{"formula": "Zr2Nb2CN3", "sg": "Cmmm", "xc": "PBEsol+SOC", "computed band gap [eV]": 0.00}
{"formula": "Ca3SeC3", "sg": "P-6m2", "xc": "mBJ", "hole mass (harmonic mean over directions) [m_e]": 0.822}